DFT results

Task: estimate the PET-OMat-S (machine-learned potential) result for C5 Hf3 Mo1 V1 (space group Cm, no. 8) (remark: without LO-TO splitting).
Answer: top optical phonon 681 cm-1